Calculated properties

Formula, System, Theory, Remark, Result
"amorphous SiO2 with a methylated surface, used as a model of SiOCH, having 2.8 Si-CH3 and 1.4 OH per square nanometer", "reaction O-H* + acetone → O-(acetone·H)*, 10 Pa gas pressure, 1.45 nm² cell", transition-state theory on rev-vdW-DF2//r²SCAN+rVV10, "this method missed its lab check on sticking probabilities; one patch of a glass that a learned potential made; the product can fall back, so it assumes a further step that takes 1 s; the slab may have a lower form", "log10 of the net rate per site in s⁻¹, ignoring competing reactions (150 °C) -12.5; log10 of the net rate per site in s⁻¹, ignoring competing reactions (250 °C) -12.2; log10 of the net rate per site in s⁻¹, ignoring competing reactions (350 °C) -12.5; log10 of the net rate per site in s⁻¹, ignoring competing reactions (450 °C) -12.8"
W(110) (clean surface), "reaction [C2H5O]* + Mo(NtBu)2(NMe2)2 → NMe2* + [C2H5O]Mo(NtBu)2(NMe2) (Mo(NtBu)2(NMe2)2 = bis(tert-butylimido)bis(dimethylamido)molybdenum) at a full inhibitor layer of ethanol (bound by EtOH → C2H5O* + ½ H2; 6.7 per nm²), 10 Pa gas pressure, 1.48 nm² cell", transition-state theory on optB88-vdW//r²SCAN+rVV10, "not checked against measurements; a higher saddle may lie on the way; an inhibitor lifts off the surface, over an unknown barrier; from a constrained structure, not a true saddle; the separated products may be too high; with estimated vibrations", "log10 of the net rate per site in s⁻¹, ignoring competing reactions (150 °C) -27.7; log10 of the net rate per site in s⁻¹, ignoring competing reactions (250 °C) -23.7; log10 of the net rate per site in s⁻¹, ignoring competing reactions (350 °C) -20.9"
Mo(110) (clean surface), "reaction Ru(EtCp)2 → C14H17Ru* + H* (by C-H scission; Ru(EtCp)2 = bis(ethylcyclopentadienyl)ruthenium) at a full inhibitor layer of aniline (bound by aniline → C6H6N* + ½ H2; 2.6 per nm²), 10 Pa gas pressure, 1.54 nm² cell", transition-state theory on optB88-vdW//r²SCAN+rVV10, "not checked against measurements; a product has no bond to the surface, and might desorb; an unconfirmed saddle; assumes that the H is carried off; other bonds change too; with estimated vibrations", "log10 of the net rate per site in s⁻¹, ignoring competing reactions (150 °C) -19.0; log10 of the net rate per site in s⁻¹, ignoring competing reactions (250 °C) -15.7; log10 of the net rate per site in s⁻¹, ignoring competing reactions (350 °C) -13.4"
a-Si3N4 slab terminated by NH2 (4.3 nm⁻²) and NH (4.3 nm⁻²), "reaction NH2* + BuNH2 → C4H10N* + NH3 (BuNH2 = butylamine), 10 Pa gas pressure, 1.16 nm² cell", transition-state theory on rev-vdW-DF2//r²SCAN+rVV10, this method missed its lab check on sticking probabilities; a higher saddle may lie on the way; its edge-sharing tetrahedra may be unusually reactive; one patch of a glass that a learned potential made; the slab has a lower form; with estimated vibrations, "log10 of the net rate per site in s⁻¹, ignoring competing reactions (150 °C) -12.0; log10 of the net rate per site in s⁻¹, ignoring competing reactions (250 °C) -10.0; log10 of the net rate per site in s⁻¹, ignoring competing reactions (350 °C) -8.5; log10 of the net rate per site in s⁻¹, ignoring competing reactions (450 °C) -7.5"